crystal & symmetry & system & method & remark & result \\
\hline
MnCoB2 & Pmc21 & pressurized to 6 GPa & r2SCAN & - & mean density of states in a window of roughly ±0.4 eV centred on EF 0.457 states/eV per atom; spin polarization near the Fermi level -43.98 %; Hill-averaged shear modulus GH 167.2 GPa; Young's modulus (Voigt–Reuss–Hill average) 420.4 GPa; maximum atom-resolved spin moment 2.178 Bohr magnetons; Poisson's ratio (Voigt–Reuss–Hill average) 0.258 \\
HfCoSi & Pnma & biaxial ε∥ = -2%, (010) plane & r2SCAN & - & mean density of states in a window of roughly ±0.4 eV centred on EF 0.657 states/eV per atom; strain energy Es 12.89 meV per atom; average in-plane stress (tensile positive) -7.299 GPa \\
CaV4O10 & Pmm2 & antiferromagnetic order between adjacent (100) planes & PBEsol & - & mean density of states in a window of roughly ±0.4 eV centred on EF 0.287 states/eV per atom; spin polarization near the Fermi level 26.03 %; maximum atom-resolved spin moment 0.625 Bohr magnetons; energy relative to the ferromagnetically initialized configuration 6.13 meV per V atom \\
Ga6N3P2As & Pmm2 & - & PBEsol+D3(BJ) & - & mean density of states in a window of roughly ±0.4 eV centred on EF 0.062 states/eV per atom \\
CuCoSb2O7 & C2 & pressurized to 8 GPa & TM & - & mean density of states in a window of roughly ±0.4 eV centred on EF 0.303 states/eV per atom; spin polarization near the Fermi level -23.99 %; maximum atom-resolved spin moment 2.622 Bohr magnetons \\
Zr5Se8Te2 & P3m1 & (0001) biaxial strain, ε∥ = -3%, ε⊥ = 0 & r2SCAN+rVV10 & - & mean density of states in a window of roughly ±0.4 eV centred on EF 0.198 states/eV per atom; strain energy Es 20.66 meV per atom; average in-plane stress (tensile positive) -4.096 GPa \\
ZrTiTa12W2 & Fm-3 & under uniaxial strain of +1% in the [110] direction & r2SCAN & - & mean density of states in a window of roughly ±0.4 eV centred on EF 0.907 states/eV per atom; strain energy Es 0.778 meV per atom; uniaxial stress (tension positive) 1.369 GPa \\
Hf4Zr4Mo3WIr4 & P-43m & (001) biaxial strain, ε∥ = +3%, ε⊥ = 0 & r2SCAN-L & - & mean density of states in a window of roughly ±0.4 eV centred on EF 0.896 states/eV per atom \\
TaRuCoGa & P4/nmm & - & PBEsol & - & mean density of states in a window of roughly ±0.4 eV centred on EF 0.494 states/eV per atom; total energy with respect to the F-43m-ordered phase -60.91 meV per atom \\
ZrPdCuIn & P-43m & - & r2SCAN & - & mean density of states in a window of roughly ±0.4 eV centred on EF 0.385 states/eV per atom \\
La8AsP3Sb4 & I4/mmm & on the lattice of Y8AsP3Sb4 & PBEsol & - & mean density of states in a window of roughly ±0.4 eV centred on EF 0.209 states/eV per atom \\
ZrNbSnS6 & P-31c & - & HSE06+D3(BJ) & - & mean density of states in a window of roughly ±0.4 eV centred on EF 0.188 states/eV per atom \\
NbVN2 & Imm2 & - & vdW-DF & - & mean density of states in a window of roughly ±0.4 eV centred on EF 0.233 states/eV per atom \\
TaSn2PtS8 & P2/m & biaxial ε∥ = -1%, (001) plane & r2SCAN+rVV10 & doubtful: the average over energy may be far from the value at the Fermi level itself, and can even change the other way & mean density of states in a window of roughly ±0.4 eV centred on EF 0.232 states/eV per atom \\
Ti4CoNi3 & P-1 & P-1 ordering, 38% unlike pairs & HSE06 & - & mean density of states in a window of roughly ±0.4 eV centred on EF 0.496 states/eV per atom \\
SnPtNi6 & P4/mmm & - & rSCAN & - & mean density of states in a window of roughly ±0.4 eV centred on EF 0.965 states/eV per atom; spin polarization near the Fermi level -47.80 %; maximum atom-resolved spin moment 0.840 Bohr magnetons \\
C14H14N4Se6 & P-1 & - & r2SCAN & - & mean density of states in a window of roughly ±0.4 eV centred on EF 0.129 states/eV per atom \\
Cu6ZnO8 & Fm-3m & -1.5% uniaxial strain along [111] & r2SCAN & - & mean density of states in a window of roughly ±0.4 eV centred on EF 0.457 states/eV per atom; strain energy Es 0.886 meV per atom; uniaxial stress (tension positive) -1.267 GPa \\
Ti4Ru3 & R-3 & - & HSE06 & - & mean density of states in a window of roughly ±0.4 eV centred on EF 0.541 states/eV per atom \\
HfZrTi6Ge4 & Amm2 & - & HSE06 & - & mean density of states in a window of roughly ±0.4 eV centred on EF 0.751 states/eV per atom \\
Cu4PbSiS4Se2 & Cm & biaxial ε∥ = -3.6%, (001) plane & LDA (VWN) & - & mean density of states in a window of roughly ±0.4 eV centred on EF 0.336 states/eV per atom \\
Sn3Bi2Se3Te3 & C2/m & (010) biaxial strain, ε∥ = +3%, ε⊥ = 0 & r2SCAN & - & mean density of states in a window of roughly ±0.4 eV centred on EF 0.293 states/eV per atom; strain energy Es 17.98 meV per atom; average in-plane stress (tensile positive) 2.854 GPa \\
Y4RuNi3 & P4/mmm & - & r2SCAN & - & mean density of states in a window of roughly ±0.4 eV centred on EF 0.553 states/eV per atom \\
NbMo3SSe7 & Pm & - & vdW-DF-C09 & - & mean density of states in a window of roughly ±0.4 eV centred on EF 0.346 states/eV per atom \\